Simulation summary

Q: What does MACE-MPA-0 (machine-learned potential) give for YTi2S4I in P4/mmm, no. 123 (remark: doubtful: it relaxed to a cell whose proportions differ from the given one's by over 8%; without LO-TO splitting)?
A: The ω_max(Γ) is 288 cm-1.

Task: estimate the PBEsol result for ordered In0.5Ga0.5Sb in Cm, no. 8 (remark: without LO-TO splitting).
Answer: ω_max(Γ) 146 cm-1

Task: estimate the PBEsol result for ordered Hf0.5Zr0.5N in P-6m2, no. 187 (remark: without LO-TO splitting).
Answer: ω_max(Γ) 656 cm-1

Task: estimate the PBE+D3(BJ) result for Zn2PI in R3m (remark: without LO-TO splitting).
Answer: ω_max(Γ) 353 cm-1